{"compound": "Au2WS4", "space_group": "#111", "system": "+1.5% axial strain in the [110] direction", "method": "DFT (LDA)", "calculated band gap [eV]": 0.64}